DFT results

r2SCAN run on O12 V1 W6 (R-3, no. 148) finished: density = 9.97 g/cm³, energy above competing phases = 56 meV/atom, cohesive energy = 6.59 eV/atom
r2SCAN+rVV10 run on Mg2Rh3Sb2 (R3m) finished: density = 8.31 g/cm³, energy above competing phases = -38 meV/atom, cohesive energy = 4.45 eV/atom, states at Fermi level = 0.18 per eV per atom
r2SCAN+rVV10 run on Ti2Te3S (C2/m) finished: density = 5.48 g/cm³, energy above competing phases = 22 meV/atom, cohesive energy = 4.40 eV/atom, states at Fermi level = 0.37 per eV per atom
r2SCAN+D4 run on NbOCl2 (C2) finished: density = 3.63 g/cm³, energy above competing phases = -38 meV/atom
r2SCAN run on Ba1 F6 Re1 (R-3m, no. 166) finished: density = 6.09 g/cm³, energy above competing phases = 5 meV/atom, cohesive energy = 4.97 eV/atom
r2SCAN run on Pt6 Sn1 Te1 (I4mm, no. 107) finished: density = 16.70 g/cm³, cohesive energy = 5.17 eV/atom, states at Fermi level = 0.31 per eV per atom
r2SCAN run on Ta1 W3 (Pm-3n, no. 223) finished: density = 18.23 g/cm³, energy above competing phases = 222 meV/atom, cohesive energy = 7.84 eV/atom, states at Fermi level = 0.74 per eV per atom
r2SCAN+rVV10 run on Hf2 In1 S6 Zr1 (Cm, no. 8) finished: density = 5.36 g/cm³, energy above competing phases = 30 meV/atom, cohesive energy = 5.64 eV/atom, states at Fermi level = 0.32 per eV per atom
r2SCAN+U+rVV10 run on zincblende cobaltous oxide finished: density = 5.30 g/cm³ [experiment: CoO (cubic, Fm-3m): density = 6.43 g/cm³]
r2SCAN run on Cs4NiPtAs4 (C2/m) finished: density = 5.40 g/cm³, energy above competing phases = -3 meV/atom, cohesive energy = 3.06 eV/atom
PBEsol run on Al2 B1 La2 Ru2 (I4/mmm, no. 139) finished: density = 6.54 g/cm³, energy above competing phases = 30 meV/atom, states at Fermi level = 0.85 per eV per atom
PBEsol run on Co1 Si1 Ti1 (Pnma, no. 62) finished: density = 5.91 g/cm³, energy above competing phases = -73 meV/atom, states at Fermi level = 0.88 per eV per atom
r2SCAN+rVV10 run on C18 Ga3 Li8 (P3m1, no. 156) finished: density = 2.68 g/cm³, energy above competing phases = 24 meV/atom, cohesive energy = 5.64 eV/atom, states at Fermi level = 0.17 per eV per atom
r2SCAN+rVV10 run on PdRhTe4 (P21/c) finished: density = 8.48 g/cm³, energy above competing phases = 30 meV/atom, cohesive energy = 3.77 eV/atom, states at Fermi level = 0.55 per eV per atom
PBEsol run on Li4Ta3W4Re3N16 (Amm2) finished: density = 11.77 g/cm³, energy above competing phases = -43 meV/atom
r2SCAN run on sodium tetrafluoridobromate(III) (NaBrF4) (I-4, no. 82) finished: density = 2.74 g/cm³, energy above competing phases = 62 meV/atom, cohesive energy = 2.59 eV/atom